gallium phosphide, Pt_Ga, 1-in-27 replacement by LDA (remark: doubtful) → net spin moment of the cell 0.006 μB, largest spin moment on one atom 0.001 μB
Mg2ZnO3 (Cmmm), neutral Mg vacancy (site 3 of 3), 48-atom cell by r2SCAN (remark: doubtful: the moment doesn't fit the electron count, so bands are partly filled on this k-mesh) → net spin moment of the cell 0.572 μB, largest spin moment on one atom 0.054 μB
Cu2CdGeSe3Te (Cm), Bi substituting for Te, 1 in 4 by PBEsol (remark: doubtful) → net spin moment of the cell 0.220 μB, largest spin moment on one atom 0.032 μB
Sr2VPO7 (Cm), Na substituting for Sr, 1 in 6 by optB88-vdW → net spin moment of the cell 1 μB, largest spin moment on one atom 0.177 μB